Calculated properties

InCr3V2S8 in Cm was studied in r2SCAN meta-GGA, where its density equals 4.05 g/cm³, its energy above competing phases equals 66 meV/atom, its cohesive energy equals 4.31 eV/atom and its states at Fermi level equals 0.08 per eV per atom. Experiment gives WCl4 (C2/m) a density of 4.624 g/cm³. WCl4 in P-1 was studied in r2SCAN+U+rVV10, where its density equals 4.37 g/cm³. Mg1 Te2 in P2_1/c was studied in r2SCAN meta-GGA, where its density equals 5.17 g/cm³, its energy above competing phases equals 15 meV/atom and its cohesive energy equals 2.78 eV/atom. Br4 F2 K2 Mo1 in I4/mmm was studied in r2SCAN+rVV10, where its density equals 3.75 g/cm³, its energy above competing phases equals 66 meV/atom and its cohesive energy equals 3.52 eV/atom. Within r2SCAN+rVV10, ThSb2 in P4/nmm is found to have a density of 8.94 g/cm³, an energy above competing phases of -65 meV/atom, a cohesive energy of 4.91 eV/atom and a states at Fermi level of 0.34 per eV per atom. Within r2SCAN+rVV10, Ba1 Mn1 N1 O1 in P3_1 is found to have a density of 5.47 g/cm³, an energy above competing phases of 167 meV/atom and a cohesive energy of 4.91 eV/atom. Ca1 Li1 N1 in P4_2/mmc was studied in r2SCAN meta-GGA, where its density equals 2.21 g/cm³, its energy above competing phases equals 14 meV/atom and its cohesive energy equals 3.58 eV/atom. Within r2SCAN meta-GGA, normal spinel MgIn2O4 is found to have a density of 5.90 g/cm³, an energy above competing phases of 39 meV/atom and a cohesive energy of 4.69 eV/atom. Within r2SCAN meta-GGA, Fe6 N1 Rh2 in Cmmm is found to have a density of 8.50 g/cm³, a cohesive energy of 4.84 eV/atom and a states at Fermi level of 0.589 per eV per atom. Within GGA-PBE, La1 O4 Pt2 in I4_1/a is found to have a density of 10.45 g/cm³, an energy above competing phases of -25 meV/atom, a cohesive energy of 5.56 eV/atom and a states at Fermi level of 0.61 per eV per atom. Within GGA-PBEsol, Ag1 Cs1 O4 W1 in I-4 is found to have a density of 5.33 g/cm³. Br7 Pd1 Si1 in P-1 was studied in r2SCAN meta-GGA, where its density equals 3.82 g/cm³, its energy above competing phases equals 23 meV/atom and its cohesive energy equals 2.66 eV/atom. CsTlI4 in I4/mcm was studied in r2SCAN+rVV10, where its density equals 4.70 g/cm³ and its cohesive energy equals 2.18 eV/atom. Within r2SCAN meta-GGA, In1 Ni2 Zr2 in P4_2/mnm is found to have a density of 8.05 g/cm³, a cohesive energy of 5.16 eV/atom and a states at Fermi level of 0.567 per eV per atom. Al1 Li1 S4 Zn2 in P-42m was studied in r2SCAN meta-GGA, where its density equals 3.13 g/cm³ and its cohesive energy equals 3.70 eV/atom. LiAgCl2 in P63mc was studied in r2SCAN+rVV10, where its density equals 4.11 g/cm³ and its cohesive energy equals 3.22 eV/atom. As measured, Co2O3 (hexagonal) has a density of 5.18 g/cm³. Co2O3 in C2/m was studied in r2SCAN+U, where its density equals 5.66 g/cm³ and its energy above competing phases equals 114 meV/atom. Within r2SCAN meta-GGA, Sr2Pb3 in P4/mbm is found to have a density of 7.58 g/cm³, an energy above competing phases of 8 meV/atom, a cohesive energy of 3.01 eV/atom and a states at Fermi level of 0.50 per eV per atom. Hf2 Hg1 Pd2 in P4/mbm was studied in r2SCAN meta-GGA, where its density equals 13.68 g/cm³, its cohesive energy equals 4.83 eV/atom and its states at Fermi level equals 0.614 per eV per atom. EuMg in Cmcm was studied in GGA-PBE, where its density equals 4.54 g/cm³, its energy above competing phases equals 55 meV/atom, its cohesive energy equals 1.78 eV/atom and its states at Fermi level equals 0.88 per eV per atom. B2 Mn1 W1 in Amm2 was studied in r2SCAN meta-GGA, where its density equals 11.30 g/cm³, its energy above competing phases equals -11 meV/atom, its cohesive energy equals 6.33 eV/atom and its states at Fermi level equals 0.20 per eV per atom. Within r2SCAN meta-GGA, Ag1 P2 Sn2 in R-3m is found to have a density of 5.93 g/cm³, an energy above competing phases of 137 meV/atom, a cohesive energy of 3.15 eV/atom and a states at Fermi level of 0.20 per eV per atom. Within GGA-PBE, Ba1 Si1 Zn1 in P6_3/mmc is found to have a density of 4.71 g/cm³, an energy above competing phases of -41 meV/atom, a cohesive energy of 2.91 eV/atom and a states at Fermi level of 0.28 per eV per atom. Au1 F6 Ni1 Rb1 in I-4 was studied in r2SCAN+U, where its density equals 5.10 g/cm³.